Computed values

## ordered Hf0.8Ti0.2N(100) surface (space group I4/m), 14.1 Å slab
HSE06 results
electronic density of states near the Fermi level (within about 0.2 eV): 0.318 states/eV per atom

## IrCu3 (space group R-3m), (11-20) surface, 3.9 Å film
r2SCAN results
remark: doubtful
electronic density of states near the Fermi level (within about 0.2 eV): 0.765 states/eV per atom

## ScNiAl4 (space group P21/m), (110) surface, 11.4 Å film
PBEsol results
electronic density of states near the Fermi level (within about 0.2 eV): 0.462 states/eV per atom

## Ti3In3Al2 (space group P-62m), (10-10) surface, 6.4 Å film
r2SCAN+rVV10 results
electronic density of states near the Fermi level (within about 0.2 eV): 0.831 states/eV per atom

## In2GaTe2Se(100) surface (space group Imm2), 4.2 Å slab
HSE06 results
remark: doubtful
electronic density of states near the Fermi level (within about 0.2 eV): 0.354 states/eV per atom

## IrIn(100) surface (space group C2/m), 17.4 Å slab
r2SCAN results
remark: doubtful: the cells may differ in a second way, such as a distortion that only some of them made, so their differences needn't come from the stated change
electronic density of states near the Fermi level (within about 0.2 eV): 0.690 states/eV per atom

## HfTi2Ga2 (space group P4/mbm), (100) surface, 14.4 Å film
PBEsol results
electronic density of states near the Fermi level (within about 0.2 eV): 1.142 states/eV per atom

## FeHgO (space group C2/m)
PBEsol+SOC results
electronic density of states near the Fermi level (within about 0.2 eV): 0.617 states/eV per atom
largest atomic spin magnetic moment: 2.650 Bohr magnetons
maximum absolute local orbital moment: 0.055 Bohr magnetons

## Y6C2N(010) surface (space group C2/m), 7.1 Å slab
PBEsol results
electronic density of states near the Fermi level (within about 0.2 eV): 0.989 states/eV per atom

## TiAgZnIn (space group P4mm), (110) surface, 4.2 Å film
HSEsol results
electronic density of states near the Fermi level (within about 0.2 eV): 0.708 states/eV per atom

## CaPd4Ga2Al (space group R-3m), (10-10) surface, 3.7 Å film
HSE06 results
remark: doubtful
electronic density of states near the Fermi level (within about 0.2 eV): 0.279 states/eV per atom

## ScTiSi(001) surface (space group P4/nmm), 21.5 Å slab
r2SCAN results
electronic density of states near the Fermi level (within about 0.2 eV): 0.751 states/eV per atom

## α′-Ag3In (space group Pm-3m), (111) surface, 4.8 Å film
LDA+SOC results
remark: doubtful: the k-mesh, or the interpolation on it, may be too coarse
electronic density of states near the Fermi level (within about 0.2 eV): 0.161 states/eV per atom

## Sr2Pt2Sn(100) surface (space group C2/c), 9.8 Å slab
vdW-DF-cx results
remark: doubtful
electronic density of states near the Fermi level (within about 0.2 eV): 0.385 states/eV per atom

## MoRu4Al3(100) surface (space group I4/mmm), 10.6 Å slab
PBEsol results
electronic density of states near the Fermi level (within about 0.2 eV): 0.692 states/eV per atom

## kotulskite (palladium monotelluride) (space group P63/mmc), (10-10) face, 14.4 Å slab
r2SCAN results
electronic density of states near the Fermi level (within about 0.2 eV): 0.462 states/eV per atom